[r2SCAN with HSE06 band edges] ZrO2 (space group Pca21), Fe on Zr's site: (2-/3-) triple acceptor level above the valence band = 5.12 eV, (2-/3-) triple acceptor level below the conduction band = 0.38 eV, (3-/4-) transition level above the valence band = 5.26 eV, (3-/4-) transition level below the conduction band = 0.24 eV
[r2SCAN+rVV10 with HSE06 band edges] MgHg2S3 (space group Cmc21), Fe on Mg's site (remark: further charges may be stable): FWHM at 300 K of the luminescence from hole capture by a centre of charge 0 = 0.29 eV
[r2SCAN+rVV10] (132)-oriented Mg4MnTe4Se surface (space group I-4), terminated by Mg over Mg2MnTe4Se, from the bulk band edges: ionization potential = 5.96 eV
[r2SCAN+U] CsMnHP3O10 (space group C2), (100) surface, ending in half a plane of O over P, O, half a plane of O and O, from the bulk band edges: ionization potential = 8.37 eV
[HSE06] xenotime terbium phosphate, O interstitial (O_i) (remark: further charges may be stable; 4f levels left out): (+/0) donor level above the valence band = 0.95 eV, (+/0) donor level below the conduction band = 6.93 eV, (0/2-) transition level above the valence band = 3.91 eV, (0/2-) transition level below the conduction band = 3.97 eV
[r²SCAN] (110)-oriented Ag3Sn2Ge3P6 surface (space group I-43m), terminated by a half-occupied layer of Ag over Ge2P3, from the bulk band edges: CBM depth below vacuum = 4.67 eV
[HSE06] SrAl2S4 (space group Fddd), (001) surface, ending in half a plane of Sr over S, from the bulk band edges: CBM depth below vacuum = 0.34 eV
[r²SCAN] cubic Laves phase LuAl2 (space group Fd-3m), (110) surface, ending in LuAl over Al and, on the other side, ending in Al over LuAl: average surface energy of the two slab faces = 1.58 J/m^2, azimuthally averaged mean surface stress (tensile > 0) = 0.9 N/m
[HSE06] (110)-oriented Cd4BeTe5 surface (space group I-4), terminated by a half-occupied layer of Te over Cd, from the bulk band edges: CBM depth below vacuum = 4.13 eV
[r²SCAN] Mg2CoH5 (magnesium cobalt hydride) (space group P4/nmm), (101)-oriented surface, terminated by Mg2H3 over 2 H: isotropic surface stress f (tensile positive) = 0.9 N/m
[r2SCAN with HSE06 band edges] LiInMo3O8 (space group P3m1), vacancy on the Mo sublattice (VMo): (2+/+) double donor level above the valence band = 0.76 eV, (2+/+) double donor level below the conduction band = 1.92 eV, (+/0) donor level above the valence band = 1.03 eV, (+/0) donor level below the conduction band = 1.65 eV, (0/-) acceptor level above the valence band = 1.58 eV, (0/-) acceptor level below the conduction band = 1.10 eV
[HSE06] (101)-oriented MgZn2O3 surface (space group Cc), terminated by MgZn2O3 over MgZn2O3, from the bulk band edges: CBM depth below vacuum = 3.58 eV